Calculated properties

formula; symmetry; case; theory; remark; result
BaGe7P12; #148; biaxially strained by +1% in the (0001) plane; r²SCAN; -; mean atomic volume 22.1 A^3/atom
Pt3Ni4Cu; #139; -; r²SCAN; doubtful; formation energy per atom -0.08 eV atom⁻¹